formula, symmetry, case, method, remark, result
α-quartz SiO2, P3221, "Au on Si's site, charge -2, spin 1/2, about C1 symmetry, nucleus: O with 1 Si at 1.57 Å and 1 Au at 1.97 Å, 1.97 Å from the atom with the most spin, the lower in isotropic coupling's size of 2 such", r2SCAN on HSE06 geometries, in a test radical the isotropic part was over 25% off the all-electron value, isotropic ¹⁷O hyperfine coupling a -11.5 MHz; axial ¹⁷O hyperfine coupling b (A∥ = a + 2b) -10.2 MHz
hafnium dioxide, #29, "vacancy on the hafnium sublattice paired with a vacancy on the oxygen sublattice, charge -1, spin 1/2, on the O site with 3 Hf at a mean 2.10 Å, about C1 symmetry, nucleus: O with 3 Hf at 2.08 to 2.71 Å and 1 O at 2.22 Å, with the most spin", PBEsol on HSE06 geometries, this charge is never the stable one; the electron may be partly the host's own, isotropic ¹⁷O hyperfine coupling a -24.0 MHz; axial ¹⁷O hyperfine coupling b (A∥ = a + 2b) -86.2 MHz; quadrupole coupling eQVzz/h of ¹⁷O -8.39 MHz; net spin on the atom (in its Voronoi cell) 0.564 electrons
α-aluminium oxide, #167, "aluminum-site germanium paired with hydrogen at an interstitial site, charge -1, spin 1/2, about C3 symmetry, nucleus: O with 3 Al at 1.80 to 1.90 Å, 2.46 Å from the atom with the most spin, mean of 3 alike", HSE06 hybrid DFT, -, isotropic ¹⁷O hyperfine coupling a -50.3 MHz; axial ¹⁷O hyperfine coupling b (A∥ = a + 2b) -10.2 MHz; quadrupole coupling eQVzz/h of ¹⁷O 2.47 MHz; field-gradient asymmetry η 0.82; net spin on the atom (in its Voronoi cell) 0.069 electrons; net s spin on the atom (in its PAW sphere) 0.006 electrons
ordered Hf0.5Zr0.5O2, #7, "hafnium-site iron, polar orthorhombic phase, Hf and Zr in alternate (001) planes, charge +2, spin 2, about C1 symmetry, nucleus: O with 1 Fe at 1.79 Å, 1 Zr at 2.53 Å and 1 Hf at 2.78 Å, 1.79 Å from the atom with the most spin", PBEsol on HSE06 geometries, "a lower, rearranged state exists; the ground state is unsure", isotropic ¹⁷O hyperfine coupling a -8.59 MHz; axial ¹⁷O hyperfine coupling b (A∥ = a + 2b) -17.4 MHz; net spin on the atom (in its Voronoi cell) 0.745 electrons